Calculated properties

With harmonic transition-state theory on optB88-vdW//rev-vdW-DF2, we obtain for SiN* → N* + Si* on Ru(10-15) (remark: the same calculation in rev-vdW-DF2 missed its lab check on barriers) a log10 of the forward rate constant in s⁻¹ (200 °C) of 4.9, a log10 of the forward rate constant in s⁻¹ (300 °C) of 6.3, a log10 of the forward rate constant in s⁻¹ (400 °C) of 7.3 and a log10 of the backward rate constant in s⁻¹ (300 °C, per site at unit coverages) of 0.8.

With rev-vdW-DF2, we obtain for Me-amd adsorbed on Ni(111) (Me-amd: N,N'-dimethylacetamidinate) (remark: this method missed its lab check) a formation energy (against CH4(g), NH3(g) and H2(g)) of 3.18 eV.

Calculations on the reaction TiI4* + Si* → TiI3* + SiI* on Si-terminated TiSi(210) (axes b < c < a) with optB88-vdW//rev-vdW-DF2 (remark: this method puts whole depositions too far uphill) yield a reaction energy (each species adsorbed separately) of 0.01 eV.

Calculations on CH3CH2C(O)CHCHCHCHCH adsorbed on Mo(110) with RPBE//rev-vdW-DF2 (remark: the same calculation in rev-vdW-DF2 missed its lab check) yield a formation energy (against CH4(g), H2O(g) and H2(g)) of 7.66 eV.